DFT results

Crystal & System & Functional & Remark & Result \\
\hline
P at the (11-23)[1-100] symmetric tilt grain boundary in hcp Ru & substituting for Ru 1.2 Å from the boundary plane, one solute atom per 0.83 nm² & r²SCAN & this method missed its lab check & segregation energy from a substitutional site in bulk Ru (negative if bound) -1.66 eV \\
Mo segregant at the Ti-terminated Ru(0001)/TiN(111) coincidence interface & area per solute 1.01 nm², supercell with 16:13 surface cells, rotation angle 13.9°, in-plane strains in TiN of 0.3% and 0.3% & r²SCAN & not checked against measurements; an idealized interface, with no sites tried inside the TiN & segregation energy from a substitutional site in bulk Ru (negative if bound) (most stable site) -0.11 eV \\